Computed values

Calculations on Li on Be's site in Be4BPS4 (R3m) with r2SCAN, against HSE06's band edges yield a dopant acceptor level above the VBM of 0.15 eV and a deepest defect level measured from the nearest band edge of 0.15 eV.
Calculations on C replacing N in CuGe2N3 (#36) with r2SCAN, against HSE06's band edges yield a dopant acceptor level above the VBM of 1.38 eV and a deepest defect level measured from the nearest band edge of 0.12 eV.
With a hydrogen-like model (on r2SCAN+rVV10's band mass), we obtain for N replacing O in Li2NdCuOSeS (#59) (remark: a hydrogen-like estimate; 4f levels left out) a dopant acceptor level above the VBM of 0.05 eV and a deepest defect level measured from the nearest band edge of 0.05 eV.
With r2SCAN, against HSE06's band edges, we obtain for Mg replacing Ga in ZnGa2GeN4 (#121) a dopant acceptor level above the VBM of 0.38 eV and a deepest defect level measured from the nearest band edge of 0.38 eV.